DFT results

RhCo3Zn4 (P4/mmm)
functional: DFT (PBEsol)
polycrystalline transverse sound velocity: 2.695 km/s
Debye temperature derived from elastic moduli: 394.5 K

Li4 S5 Se1 Si2 (P1)
functional: DFT (r2SCAN)
E_form: -1.19 eV atom⁻¹

B1 Ga1 N1 P1 (Pmc2_1), -1.2% uniaxial strain along [100]
functional: DFT (r2SCAN)
longest B bond length in the first coordination shell: 1.675 Å
average lateral strain: 0.199 %

LaPtGe3 (I4mm)
functional: N12
N(E) within ~0.2 eV of E_F: 0.293 states/eV per atom